Computed values

Task: estimate the optB88-vdW result for CuTl<sub>5</sub> (space group P4/mmm) (constrained to the CuIn<sub>5</sub> lattice) (remark: doubtful).
Answer: electronic density of states near the Fermi level (within about 0.2 eV) 0.411 states/eV per atom

Q: What does DFT-PBEsol give for Hg<sub>2</sub>Zn<sub>2</sub>STe<sub>3</sub> (space group Pmmm)?
A: The electronic density of states near the Fermi level (within about 0.2 eV) is 0.341 states/eV per atom.

Task: estimate the DFT-PBEsol result for Sr3C (space group Cmme) (at 1.5 GPa).
Answer: electronic density of states near the Fermi level (within about 0.2 eV) 1.073 states/eV per atom

Q: What does DFT-r2SCAN give for NdNi4Si (space group Cmmm)?
A: The electronic density of states near the Fermi level (within about 0.2 eV) is 0.587 states/eV per atom, the spin polarisation near the Fermi level is 6.83 % and the largest on-site spin moment is 2.755 μB.

Task: estimate the DFT-PBEsol result for Au<sub>4</sub>Ag<sub>4</sub>Si (space group I4/mmm).
Answer: electronic density of states near the Fermi level (within about 0.2 eV) 0.290 states/eV per atom

Task: estimate the DFT-PBEsol result for CaZn2Sn2 (space group I4/mmm).
Answer: electronic density of states near the Fermi level (within about 0.2 eV) 0.311 states/eV per atom

Q: What does rMS-RPBEl give for La<sub>2</sub>V<sub>2</sub>B<sub>3</sub> (space group C2/m)?
A: The electronic density of states near the Fermi level (within about 0.2 eV) is 0.530 states/eV per atom.

Task: estimate the DFT (LDA) result for Ti<sub>2</sub>Cu<sub>3</sub>Ag<sub>3</sub> (space group Pmm2) (+2.4% biaxial strain parallel to (001)).
Answer: electronic density of states near the Fermi level (within about 0.2 eV) 0.735 states/eV per atom

Q: What does DFT-HSE06 give for Mn2Ir2Co2GaSi (space group P-4m2)?
A: The electronic density of states near the Fermi level (within about 0.2 eV) is 0.288 states/eV per atom, the spin polarisation near the Fermi level is -5.74 % and the largest on-site spin moment is 3.889 μB.

Q: What does DFT-PBEsol give for Sc<sub>3</sub>CoIn<sub>2</sub> (space group P4/mmm)?
A: The electronic density of states near the Fermi level (within about 0.2 eV) is 0.558 states/eV per atom, the largest on-site spin moment is 0.669 μB, the orbital magnetic moment μ<sub>L</sub> of the most magnetic species is 0.035 μB and the spin polarisation near the Fermi level is -10.41 %.

Q: What does PBEsol+SOC give for Sm<sub>2</sub>ZnSi (space group P4/mmm) (remark: doubtful)?
A: The electronic density of states near the Fermi level (within about 0.2 eV) is 4.254 states/eV per atom.

Q: What does DFT-PBEsol give for Ni<sub>5</sub>Ag<sub>3</sub> (space group Cmmm) (constrained to the Ni<sub>5</sub>Cu<sub>3</sub> lattice)?
A: The electronic density of states near the Fermi level (within about 0.2 eV) is 1.182 states/eV per atom, the spin polarisation near the Fermi level is -51.76 % and the largest on-site spin moment is 0.382 μB.

Task: estimate the WC result for VFe<sub>5</sub>Cu<sub>2</sub> (space group I4/mmm) (remark: doubtful).
Answer: electronic density of states near the Fermi level (within about 0.2 eV) 0.876 states/eV per atom, spin polarisation near the Fermi level -35.57 % and largest on-site spin moment 2.338 μB

Task: estimate the DFT-HSE06 result for IrCoAl<sub>2</sub> (space group P4/mmm).
Answer: electronic density of states near the Fermi level (within about 0.2 eV) 0.182 states/eV per atom, spin polarisation near the Fermi level 22.55 % and largest on-site spin moment 0.895 μB

Task: estimate the vdW-DF-C09 result for WSbBi (space group I4/mmm) (ε_[001] = -0.8%, uniaxial).
Answer: electronic density of states near the Fermi level (within about 0.2 eV) 0.469 states/eV per atom

Q: What does r2SCAN+D3(BJ) give for Nb2TiN3 (space group Immm) (+1.5% biaxial strain in the (100) plane)?
A: The electronic density of states near the Fermi level (within about 0.2 eV) is 0.413 states/eV per atom, the strain energy E<sub>s</sub> is 8.099 meV/atom and the average of the two in-plane principal stresses (tension taken as positive) is 8.258 GPa.

Q: What does DFT (LDA) give for Fe<sub>2</sub>PtNi<sub>5</sub> (space group Cmmm)?
A: The electronic density of states near the Fermi level (within about 0.2 eV) is 0.883 states/eV per atom, the spin polarisation near the Fermi level is -60.44 % and the largest on-site spin moment is 2.803 μB.

Task: estimate the TPSS result for Ba2Pt2Au2BiAsSb2 (space group Pm).
Answer: electronic density of states near the Fermi level (within about 0.2 eV) 0.342 states/eV per atom

Task: estimate the DFT-PBEsol result for MnFe<sub>3</sub> (space group R-3m) (ε_[0001] = -1.2%, uniaxial).
Answer: electronic density of states near the Fermi level (within about 0.2 eV) 1.160 states/eV per atom, Fermi velocity averaged over the Fermi surface 2.824 10⁵ m/s, spin polarisation near the Fermi level 45.85 %, largest on-site spin moment 1.978 μB, strain energy E<sub>s</sub> 1.600 meV/atom and tension-positive uniaxial stress -4.449 GPa

Q: What does PBEsol+SOC give for Ti3Mo2Cu (space group P4/mmm)?
A: The electronic density of states near the Fermi level (within about 0.2 eV) is 1.123 states/eV per atom.

Q: What does DFT-r2SCAN give for CaZnBiSb (space group I4/mmm) (+0.5% biaxial strain parallel to (100))?
A: The electronic density of states near the Fermi level (within about 0.2 eV) is 0.119 states/eV per atom, the strain energy E<sub>s</sub> is 0.291 meV/atom and the average of the two in-plane principal stresses (tension taken as positive) is 0.351 GPa.

Q: What does optPBE-vdW give for Cu<sub>4</sub>Al<sub>3</sub> (space group C2/m)?
A: The electronic density of states near the Fermi level (within about 0.2 eV) is 0.283 states/eV per atom.

Task: estimate the LAK result for Ru7Pt (space group Fmm2).
Answer: electronic density of states near the Fermi level (within about 0.2 eV) 0.842 states/eV per atom

Q: What does DFT-PBEsol give for Ni<sub>7</sub>CuN<sub>2</sub> (space group P4/mmm) (constrained to the Mn<sub>7</sub>CuN<sub>2</sub> lattice)?
A: The electronic density of states near the Fermi level (within about 0.2 eV) is 1.467 states/eV per atom, the spin polarisation near the Fermi level is -40.72 % and the largest on-site spin moment is 0.649 μB.

Task: estimate the DFT-PBEsol result for BaCo<sub>6</sub>As<sub>2</sub> (space group P4/mmm).
Answer: electronic density of states near the Fermi level (within about 0.2 eV) 1.085 states/eV per atom, spin polarisation near the Fermi level -26.38 %, largest on-site spin moment 1.719 μB, MAE per atom (> 0 for easy axis) -0.006 meV/atom, magnetocrystalline anisotropy constant K (K > 0 for an easy axis) -0.066 MJ/m³ and orbital magnetic moment μ<sub>L</sub> of the most magnetic species 0.045 μB

Q: What does MGGAC give for BaY<sub>2</sub>Hg<sub>4</sub> (space group Immm)?
A: The electronic density of states near the Fermi level (within about 0.2 eV) is 0.701 states/eV per atom.

Q: What does BEEF-vdW give for FeCoGa (space group I4mm)?
A: The electronic density of states near the Fermi level (within about 0.2 eV) is 0.685 states/eV per atom, the Fermi velocity averaged over the Fermi surface is 3.667 10⁵ m/s, the spin polarisation near the Fermi level is -43.37 % and the largest on-site spin moment is 2.433 μB.

Task: estimate the SCAN result for MgTaCo2 (space group Fm-3m) (on the lattice of MgTaIr2).
Answer: electronic density of states near the Fermi level (within about 0.2 eV) 1.010 states/eV per atom, Fermi velocity averaged over the Fermi surface 2.858 10⁵ m/s, spin polarisation near the Fermi level -28.21 % and largest on-site spin moment 1.377 μB

Q: What does r2SCAN+rVV10 give for Pd<sub>7</sub>Pb (space group Fm-3m) (constrained to the Ag<sub>7</sub>Pb lattice)?
A: The electronic density of states near the Fermi level (within about 0.2 eV) is 1.455 states/eV per atom.

Q: What does DFT-PBEsol give for corundum-type vanadium(III) oxide (space group R-3c) (strained +3.38% in shear between [0001] and [11-20])?
A: The electronic density of states near the Fermi level (within about 0.2 eV) is 0.326 states/eV per atom, the spin polarisation near the Fermi level is 23.44 % and the largest on-site spin moment is 1.016 μB.
In experiments on unstrained V2O3 (R-3c), the ordered moment is 1.2 μB (for V).

Q: What does DFT-r2SCAN give for MgRh<sub>6</sub>Pt (space group C2/m) (at 7.5 GPa)?
A: The electronic density of states near the Fermi level (within about 0.2 eV) is 1.061 states/eV per atom.

Q: What does r2SCAN+rVV10 give for CrSb2Se6 (space group R3)?
A: The electronic density of states near the Fermi level (within about 0.2 eV) is 0.318 states/eV per atom, the spin polarisation near the Fermi level is -1.84 % and the largest on-site spin moment is 2.943 μB.